First-principles data

potassium lithium thorium bromide (KLiThBr₆) (P-31c, No. 163) by r2SCAN+rVV10 -> heat of formation -1.9 eV atom⁻¹
Sr13Mg2 (P-1) by DFT (r2SCAN) -> heat of formation 0.0 eV atom⁻¹
gold gallium selenide (AuGa₂Se₄) (P-42m, No. 111) by r2SCAN+rVV10 -> heat of formation -0.4 eV atom⁻¹
K₂HgSnPo₄ (I-42m, No. 121) by r2SCAN+rVV10 -> heat of formation -0.5 eV atom⁻¹
Ba2MnRuO6 (I4/mmm) by r2SCAN+U -> heat of formation -2.3 eV atom⁻¹
Mn-Ni-Zn compound Mn₂NiZn₉ (P-1, No. 2) by DFT (r2SCAN) -> heat of formation -0.1 eV atom⁻¹
Y-Cu-Al compound Y₂CuAl₂ (C2/m, No. 12) by DFT (r2SCAN) -> heat of formation -0.4 eV atom⁻¹
Zr-Rh-Cu-Sn compound ZrRhCuSn (F-43m, No. 216) by DFT (r2SCAN) -> heat of formation -0.6 eV atom⁻¹